## SOD-MgO, Au(Mg), 1 of 12 replaced
DFT (LDA) results
net spin magnetization integrated over the cell: 1 μ_B
largest local magnetic moment (spin contribution): 0.337 μ_B

## wurtzite CdTe(11-20) surface, film 11.6 angstroms in thickness
bond-order (force field) results
surface energy γ: 0.57 J/m²

## ZrTiN2O [Cc]
DFT-PBE results
lattice constant a: 9.089 Å
unit cell dimension b: 5.415 Å
c-axis lattice parameter: 5.755 Å

## wurtzite ZnTe [P63mc], (11-20) surface, 8.7 Å film
DFT-PBE results
electron affinity χ: 3.37 eV
measured: ZnTe (cubic, F-43m): electron affinity 3.5 eV

## LiI [Fm-3m], (110) surface, 6.4 Å film
DFT-PBE results
calculated minimum vertical band gap: 3.239 eV
measured: bulk LiI (rock salt, Fm-3m): band gap 6.1 eV (mostly low-temperature values)

## AgBiS2 [R-3m]
DFT-PBEsol results
calculated E_g: 0.34 eV
measured: AgBiS2 (phase not stated): band gap 0.9 eV (reflectivity)

## SiO2(110) surface [C2221], film 13.1 angstroms in thickness
DFT (r2SCAN) results
mean distance to the closest neighbouring atom: 1.590 Å
vertical distance between the film's topmost and bottommost nuclei: 10.76 Å
shortest interatomic distance: 1.529 Å

## CdZnS2(11-20) surface [P3m1], film 3.9 angstroms in thickness
DFT-PBEsol results
electron affinity χ: 3.59 eV

## GeSe2(110) surface [I-42d], film 12.8 angstroms in thickness
DFT-PBE results
electron affinity χ: 4.67 eV

## TiVO4 [P-421m], neutral V-on-Ti antisite, 24-atom cell
DFT-PBEsol results
near-Fermi-level density of states (DOS, window half-width ≈ 0.4 eV): 0.400 states/eV per atom
spin polarisation of the electronic states near the Fermi level: 78.71 %
net spin magnetization integrated over the cell: 5 μ_B
largest local magnetic moment (spin contribution): 0.840 μ_B

## ScVSi4(110) surface [F222], film 8.4 angstroms in thickness
DFT-PBE results
surface energy γ: 1.78 J/m²

## GeSi5 [P3m1]
PET-OMat-S (machine-learned potential) results
average volume per atom: 20.9 A^3/atom

## Ge2Sb2Te5(010) surface [Cm], film 12.2 angstroms in thickness
DFT-PBE results
calculated E_g: 0.53 eV
measured: bulk Ge2Sb2Te5 (hexagonal, P-3m1): optical gap 0.5 eV

## wurtzite AlN(10-10) surface, film 10.8 angstroms in thickness
PBEsol+D3(BJ) results
VBM depth below vacuum: 5.71 eV
measured: AlN (P63mc): ionisation energy 9.5 eV (air-exposed epitaxial film, unchanged after sputter and anneal, synchrotron ARUPS)

## GeAlAsSe(110) surface [P4/mmm], film 5.5 angstroms in thickness
optB88-vdW results
E_vac − E_F: 4.47 eV

## C15 TaCo2 [Fd-3m], Mo(Ta), x_Mo = 25%
RPBE results
remark: doubtful
net spin magnetization integrated over the cell: 3.037 μ_B

## Cs6ZnSnS6 [Cm], Cl(S) (site 2 of 4), 1 of 12 replaced
DFT-PBEsol results
lattice constant a: 9.168 Å
unit cell dimension b: 13.54 Å
c-axis lattice parameter: 8.294 Å
mean dopant–neighbour distance over the 2 closest atoms: 2.835 Å
ΔV_atom/V_atom: 0.670 %

## Ga2NP(11-20) surface [P3m1], film 7.0 angstroms in thickness
PET-MAD-S 1.6 (machine-learned potential) results
surface energy γ: 0.45 J/m²

## LaCuCoGe2(100) surface [I-4m2], film 4.1 angstroms in thickness
DFT-PBEsol results
surface energy γ: 1.31 J/m²

## WCo3 [Pmmm]
DFT-PBEsol results
near-Fermi-level density of states (DOS, window half-width ≈ 0.4 eV): 1.111 states/eV per atom
spin polarisation of the electronic states near the Fermi level: -23.76 %
largest local magnetic moment (spin contribution): 1.330 μ_B

## TaMo3Se8, neutral V(Se) (site 4 of 4) in a sheet, vs. pure elements, 36 atoms/cell
r²SCAN+SOC results
remark: doubtful: it includes the strain energy of another functional's geometry
E_f: 2.87 eV

## SnGe4Si [P3m1]
DFT-PBE results
arithmetic mean of the Voigt and Reuss shear moduli: 38.53 GPa
polycrystalline Young's modulus (Hill): 94.12 GPa
C11: 111.0 GPa
C12: 32.17 GPa
C13: 24.88 GPa
C33: 121.2 GPa

## GeSiCSn(11-20) surface [P3m1], film 5.6 angstroms in thickness
DFT-PBE results
surface energy γ: 0.92 J/m²

## Al3PAs2(100) surface [I-4m2], film 7.9 angstroms in thickness
DFT-PBEsol results
electron affinity χ: 4.40 eV